Calculated properties

| Formula | Symmetry | Case | Method | Remark | Ionisation energy [eV] |
|---|---|---|---|---|---|
| PbSnSTe | R3m | (11-20) surface, 8.6 Å film | HSE06 | - | 4.8 |
| BaHfN₂ | R3m, No. 160 | (112̄0) face, thickness t = 3.6 Å | HSE06 | - | 3.7 |
| GeBiSbTe₃Se | - | 2D sheet | PBEsol | - | 5.1 |
| ordered BiSbS₁.₅Te₁.₅ | - | 2D sheet | PBE | doubtful | 6.1 |
| InGaSSe | R3m | sheet, 2 layers | PBE+D3 | doubtful | 6.2 |
| B8 MgTe | - | (101̄0) face, thickness t = 10.9 Å | r2SCAN | - | 5.9 |
| tetragonal HfO₂ | - | (100) face, thickness t = 8.9 Å | HSE06@PBE | - | 6.3 |
| Ta₂O₅ | Cmmm, No. 65 | (010) face, thickness t = 13.1 Å | r2SCAN | - | 5.9 |
| β-Si₃N₄ | - | (0001) face, thickness t = 7.3 Å | revPBE+D3 | - | 5.6 |
| CaCuP | P63/mmc | (11-20) surface, 6.0 Å film | PBEsol | - | 4.2 |
| ordered VCl₁.₅Br₁.₅ | - | substitutional sulfur on the chlorine site in a sheet, dopant: S, 16.7% | PBE | doubtful: the cells may differ in a second way, such as a distortion that only some of them made, so their differences needn't come from the stated change | 5.9 |
| Cs₂PtCl₃I₃ | R3m, No. 160 | (112̄0) face, thickness t = 12.1 Å | PBEsol | - | 5.7 |